{"compound": "biaxially strained (−1.5%) clean Si(001)-(2×1)", "system": "reaction SiH4(g) → SiH3* + H* (dissociative adsorption) at the two atoms of one dimer (bare Si and bare Si), A = 2.29 nm² per surface cell", "method": "r²SCAN+rVV10", "Si-Si distance at the transition state (a bond that the reaction forms) [Å]": 2.77, "H-Si distance at the transition state (a bond that the reaction forms) [Å]": 1.60, "Si-H distance at the transition state (a bond that the reaction breaks) [Å]": 1.74, "lower bound on the transition state's imaginary frequency [cm-1]": 182}
{"compound": "clean Si0.5Ge0.5(001)-2×1, strained to the lattice of Si (−2.0%)", "system": "reaction SiH3CH3(g) → SiH2CH3* + H* (dissociative adsorption) at the two atoms of one dimer (bare Si and bare Si), 2.36 nm² cell", "method": "r²SCAN+rVV10", "remark": "one random arrangement of the alloy", "Si-Si distance at the transition state (a bond that the reaction forms) [Å]": 2.78, "H-Si distance at the transition state (a bond that the reaction forms) [Å]": 1.59, "Si-H distance at the transition state (a bond that the reaction breaks) [Å]": 1.75, "lower bound on the transition state's imaginary frequency [cm-1]": 150}